Simulation summary

At the r²SCAN+rVV10 level, monoclinic sodium hexafluoroscandate (Na<sub>3</sub>ScF<sub>6</sub>) (P2<sub>1</sub>/c) shows a lowest zone-center optical phonon frequency of 36 1/cm and a max. Gamma-point phonon frequency (incl. LO/TO splitting) of 597 1/cm.